| compound | space group | system | functional | WF [eV] |
|---|---|---|---|---|
| D019 Ni₃Al(0001) surface | - | film thickness 8.1 Å | PBEsol | 5.0 |
| NbV4Pt5 | P4/mmm | (110) surface, 7.6 Å film | PBEsol | 4.8 |
| V2WSi6 | C222 | (001) surface, 19.1 Å film | r2SCAN+rVV10 | 4.2 |
| CaZn₃Ga(1 0 0) surface | I4mm | film thickness 4.2 Å | WC | 3.1 |
| AuCu3-type UIr₃(1 1 1) surface | - | film thickness 9.2 Å | HSEsol | 4.3 |
| Nb₂W₈Mo(1 0 0) surface | C2/m | film thickness 15.6 Å | MGGAC | 3.9 |
| ZrNb2Mo2 | - | (001) film, about 9 Å thick (on the ordered crystal's own axes) | HSEsol | 4.6 |
| Nb3C2 | R-3c | (0001) surface, 15.0 Å film | LDA | 5.0 |
| Ca₅LaN₄(1 0 0) surface | C2/m | film thickness 15.2 Å | LDA | 3.1 |
| Y₂Pt₆Si(0 0 1) surface | C2/m | film thickness 11.7 Å | PBEsol | 4.8 |
| Ti₂CSb(11-20) surface | R-3m | film thickness 4.8 Å | r2SCAN+rVV10 | 4.2 |
| Hf₂TiCrN₄(1 0 0) surface | I-4m2 | film thickness 8.8 Å | WC | 2.6 |
| FeCo₄Ni₇(0 0 1) surface | P-1 | film thickness 18.0 Å | BEEF-vdW | 5.2 |
| Rh6Al2B | Fm-3m | (111) surface, 9.0 Å film | HSE06 | 4.8 |
| PdAgF₄(1 0 0) surface | C2/m | film thickness 10.7 Å | SOGGA | 6.3 |
| Gd₂AgZn(1 1 0) surface | P4/mmm | film thickness 5.1 Å | r2SCAN | 3.3 |